Crystal	Theory	Shortest bond from adsorbate C to surface Cu [Å]	Longest C-C bond length within the adsorbate [Å]	C-H bond length within the adsorbate [Å]	C-O bond length within the adsorbate [Å]
adsorbed CCCHCCO on Cu(111)	rev-vdW-DF2	1.94	1.41	1.10	1.17